Calculated properties

Compound & Space group & Functional & Net magnetic moment [μB/atom] \\
\hline
PtIrMn$_{6}$N$_{2}$ & P4/mmm & LAK & 2.17 \\